{"formula": "Ag2BeS4Sn", "sg": "No. 82", "xc": "DFT (r2SCAN)", "remark": "without LO-TO splitting", "highest zone-center phonon frequency [cm-1]": 505}
{"formula": "NaVSi2O6", "sg": "C2/c", "xc": "r2SCAN+U", "mean on site force constant (Na) [N/m]": 63, "mean on site force constant (V) [N/m]": 327, "mean on site force constant (Si) [N/m]": 728, "mean on site force constant (O) [N/m]": 334}